formula	case	theory	remark	mean ΔE_rxn from zero up to this coverage [eV]	interval-averaged reaction energy (coverage from 0.8/nm² to the current coverage) [eV]
mono-H-terminated Ge(100)-(2×1) (one H bonded to each dimer atom) following adsorption of 1.6 HF per nm²	reaction HF(g) → HF(surface, split or whole), 1.28 nm² slab cell	rev-vdW-DF2//r2SCAN+rVV10	r2SCAN+rVV10 missed its lab check on metals; a rebuilt layer, which a real surface needn't reach	-0.43	-0.57